First-principles data

- Zn2PdCa2 in C2/c, no. 15: r²SCAN ħω_p (intraband, unscreened) 3.58 eV, smallest eigenvalue of the unscreened plasma frequency tensor 3.26 eV, lowest plasmon energy ħω_pl 10.82 eV, plasmonic figure of merit −ε′/ε″ at 633 nm 1.3, solar absorptance at zero transmittance 30 %, visible light transmittance of a 10 nm film 44 %